DFT results

[r2SCAN+rVV10] GaN with 16.7% cation-site La doping in the layered-hexagonal (h-BN-type) phase, layers held planar, in-plane lattice fixed to that of wurtzite (0001) at -2% biaxial strain, one Ga40La8N48 special quasirandom structure (remark: not checked against measurements): cell length a = 3.247 Å, lattice parameter c = 5.893 Å
[r2SCAN+rVV10] rutile TiO2 with 1 Ti replaced by Al and 1 by Ta in a supercell of 8 formula units, epitaxial (110) film at a biaxial strain of 0%, most stable of the arrangements tested, Cm phase, in the ideal rutile frame with a ≤ b (remark: not checked against measurements; for one orientation of the dopants): a-axis length = 4.580 Å, unit cell parameter b = 4.580 Å, c = 2.957 Å, cell volume per formula unit = 31.02 Å³, largest deviation of α, β or γ from 90° = 0.3 °
[r2SCAN] La,Gd-codoped polar orthorhombic (Pca2_1) ZrO2 with La on 6.25% and Gd on 6.25% of the cation sites and compensating vacancies on 3.12% of the O sites, fully relaxed Zr28La2Gd2O62 supercell, one special quasi-random structure (remark: not checked against measurements; the polar phase is strongly distorted): cell length a = 5.287 Å, b-axis lattice parameter = 5.145 Å, lattice parameter c = 5.183 Å
[r2SCAN+rVV10] polar orthorhombic (Pca21) ZrO2 with Sc on 12.5% of the cation sites and Ta on 12.5% of the cation sites, stress-free, one quasi-random Zr24Sc4Ta4O64 cell (remark: not checked against measurements): cell length a = 5.245 Å, b-axis lattice parameter = 5.027 Å, lattice parameter c = 5.056 Å
[r2SCAN] Al5W (space group P6_322): cell length a = 4.8692 Å, c = 8.8337 Å
[HSE06] polar orthorhombic (Pca21) HfO2 with Y on 3.12% of the cation sites, Gd on 3.12% of the cation sites and compensating vacancies on 1.56% of the O sites, stress-free, one quasi-random Hf30YGdO63 cell (remark: not checked against measurements): cell length a = 5.262 Å, b-axis lattice parameter = 5.051 Å, lattice parameter c = 5.092 Å
[PBEsol] w-AlN:B with B at 16.7% of cation sites, (0001)-oriented film at 0% biaxial strain, single Al40B8N48 special quasirandom structure (remark: not checked against measurements): cell length a = 3.025 Å, lattice parameter c = 4.849 Å
[r2SCAN+rVV10] a (110) superlattice of rock-salt SrO and BaO, 1 and 1 cation planes in turn, stress-free, space group P4mm, pseudocubic axes a ≤ b (remark: not checked against measurements): a-axis length = 5.352 Å, unit cell parameter b = 5.352 Å, c = 5.351 Å, cell volume per formula unit = 38.32 Å³
[HSE06] wurtzite ZnO with Li on 8.33% of the cation sites and Ga on 8.33% of the cation sites, stress-free, one quasi-random Zn40Li4Ga4O48 cell (remark: not checked against measurements): cell length a = 3.240 Å, lattice parameter c = 5.190 Å
[r2SCAN] wurtzite AlN co-doped with Zn (16.7% of cation sites) and Zr (16.7% of cation sites), (0001)-oriented film at 0% biaxial strain, single Al32Zn8Zr8N48 special quasirandom structure (remark: not checked against measurements): cell length a = 3.225 Å, lattice parameter c = 5.072 Å
[PBEsol] Hf0.5Zr0.5O2 (polar orthorhombic Pca2₁) doped with Lu on 6.25% of the cation sublattice and charge-balanced by vacancies on 1.56% of O sites, (001)-oriented film at 0% biaxial strain, single Hf15Zr15Lu2O63 special quasirandom structure (remark: not checked against measurements): cell length a = 5.248 Å, b-axis lattice parameter = 5.045 Å, lattice parameter c = 5.079 Å
[r2SCAN+rVV10] TiO2 in the rutile structure with Zr occupying 1 of the Ti sites in 8 formula units, (101)-oriented film, in-plane lattice fixed to that of SnO2, space group P1, axes as in undistorted rutile (remark: not checked against measurements; for one orientation of the dopants): a-axis length = 4.750 Å, unit cell parameter b = 4.747 Å, c = 2.975 Å, cell volume per formula unit = 33.50 Å³, largest deviation of α, β or γ from 90° = 2.8 °
[PBEsol] wurtzite AlN co-doped with Mg (16.7% of cation sites) and Ti (16.7% of cation sites), (0001)-oriented film at -3% biaxial strain, single Al32Mg8Ti8N48 special quasirandom structure (remark: not checked against measurements): cell length a = 3.097 Å, lattice parameter c = 5.140 Å
[r2SCAN] w-AlN:La with La at 8.33% of cation sites, (0001)-oriented film at -3% biaxial strain, single Al44La4N48 special quasirandom structure (remark: not checked against measurements): cell length a = 3.088 Å, lattice parameter c = 5.176 Å
[r2SCAN+rVV10] perovskite compound CaHfO3, P21/c phase, (111) film, biaxial strain of +2%, a ≤ b ≤ c in pseudocubic notation (remark: not checked against measurements): a-axis length = 3.992 Å, unit cell parameter b = 3.992 Å, c = 4.023 Å, cell volume per formula unit = 64.04 Å³, average cation–anion–cation bond angle between linked octahedra = 146.7 °, largest deviation of α, β or γ from 90° = 1.8 °
[PBEsol] Hf0.5Zr0.5O2 (polar orthorhombic Pca2₁) doped with Sr on 3.12% of the cation sublattice and charge-balanced by vacancies on 1.56% of O sites, (111)-oriented film at -3% biaxial strain, single Zr16Hf15SrO63 special quasirandom structure (remark: not checked against measurements): cell length a = 5.185 Å, b-axis lattice parameter = 4.992 Å, lattice parameter c = 5.033 Å